- PdAuO₂ (palladium gold oxide) (C2/m): HSE06 with spin-orbit coupling E_g,dir − E_g (HSE06+SOC) 0.45 eV, HSE06 band gap reduction due to spin-orbit coupling 0.09 eV
- Ba₂Ca₂Sb₂O (I4/mmm): HSE06 with spin-orbit coupling E_g,dir − E_g (HSE06+SOC) 0.00 eV, HSE06 band gap reduction due to spin-orbit coupling 0.23 eV
- CuCdGaS₃ (copper cadmium gallium sulfide) (C222₁): HSE06 with spin-orbit coupling E_g,dir − E_g (HSE06+SOC) 0.00 eV, HSE06 band gap reduction due to spin-orbit coupling 0.01 eV
- TlSe-type TlInSe₂: HSE06 with spin-orbit coupling E_g,dir − E_g (HSE06+SOC) 0.00 eV, HSE06 band gap reduction due to spin-orbit coupling 0.21 eV
- Cu₂MgIn₂S₅ (copper magnesium indium sulfide) (C222₁): HSE06 with spin-orbit coupling E_g,dir − E_g (HSE06+SOC) 0.00 eV, HSE06 band gap reduction due to spin-orbit coupling 0.01 eV
- CaCdZn₂Te₄ (calcium cadmium zinc telluride) (I-42m): HSE06 with spin-orbit coupling E_g,dir − E_g (HSE06+SOC) 0.00 eV, HSE06 band gap reduction due to spin-orbit coupling 0.28 eV
- CaGeTe₂ (Pm): HSE06 with spin-orbit coupling E_g,dir − E_g (HSE06+SOC) 0.06 eV, HSE06 band gap reduction due to spin-orbit coupling 0.19 eV
- InGeSe (R-3m): HSE06 with spin-orbit coupling E_g,dir − E_g (HSE06+SOC) 0.00 eV, HSE06 band gap reduction due to spin-orbit coupling 0.03 eV
- β-Bi₂O₃: HSE06 with spin-orbit coupling E_g,dir − E_g (HSE06+SOC) 0.00 eV, HSE06 band gap reduction due to spin-orbit coupling 0.14 eV
- Ca₈Bi₄H₂O (I4/mmm): HSE06 with spin-orbit coupling E_g,dir − E_g (HSE06+SOC) 0.18 eV, HSE06 band gap reduction due to spin-orbit coupling 0.47 eV
- PbPdO₂ (lead palladium oxide) (Imma): HSE06 with spin-orbit coupling E_g,dir − E_g (HSE06+SOC) 0.42 eV, HSE06 band gap reduction due to spin-orbit coupling 0.02 eV
- Bi2O2(SO4) (C2/c): HSE06 with spin-orbit coupling E_g,dir − E_g (HSE06+SOC) 0.54 eV, HSE06 band gap reduction due to spin-orbit coupling 0.66 eV
- AgGaAl₄S₈ (silver gallium aluminum sulfide) (P-42m): HSE06 with spin-orbit coupling E_g,dir − E_g (HSE06+SOC) 0.23 eV, HSE06 band gap reduction due to spin-orbit coupling 0.01 eV
- CaY2O4 (Pnma): HSE06 with spin-orbit coupling E_g,dir − E_g (HSE06+SOC) 0.00 eV, HSE06 band gap reduction due to spin-orbit coupling 0.00 eV